When IrKS2 (R3m, rhombohedral) is calculated with r²SCAN, the CBM effective mass is 0.44 m_0.
We ran r²SCAN on ZnMg4S2Te2Se (Cm, monoclinic) and found that its orientationally averaged effective hole mass (harmonic average) is 0.658 m_0, its maximum zone-centre vibrational frequency of the computational cell is 358.4 1/cm and its formation energy referenced to the Imm2 phases of Mg4ZnS2Se3 and Mg4ZnS2Te3 is -1.449 meV per atom.
We ran GGA-PBEsol on MoB2 (Pmmn) and found that its formation enthalpy is -0.4 eV per atom. Experiment gives MoB2 (hexagonal, P6/mmm) a formation enthalpy of -96.3 kJ/mol, or -0.333 eV/atom (298 K).
When Zr2Zn3Al (Pmm2) is calculated with r²SCAN, the mass density is 6.517 g cm⁻³, the mean nearest-neighbour (NN) spacing is 2.626 angstrom, the a-axis length is 3.230 angstrom, the b is 4.303 angstrom, the lattice constant c is 7.434 angstrom and the ⟨d_NN⟩ (Al site, 3-fold coordination) is 2.495 angstrom.